DFT results

Formula & Symmetry & Theory & Remark & Highest Γ-point phonon frequency [cm⁻¹] \\
\hline
HfCo2Ga & Fm-3m, no. 225 & HSE12 & doubtful; without LO-TO splitting & 213 \\